Within DFT-HSE06, substitutional S on the O site neighboring substitutional N on the O site in monoclinic hafnium oxide (P21/c) (remark: a level of N_O–S_O may be missing) is found to have a binding energy (positive if they attract) (Fermi level at mid-gap) of 0.27 eV, a binding energy (positive if they attract) (Fermi level at the conduction band's bottom) of 0.01 eV and a binding energy (positive if they attract) (between neutral defects) of 0.64 eV.